Computed values

We ran PET-OMAD-S (machine-learned potential) on rhombohedral SnPb6SeTe6 (#160) and found that its E_form is -0.38 eV atom⁻¹.
We ran Stillinger-Weber (force field) on monoclinic ordered CdS0.25Se0.5Te0.25 (#8) (remark: without LO-TO splitting) and found that its highest phonon wavenumber at q = 0 (without LO–TO splitting) is 356 1/cm.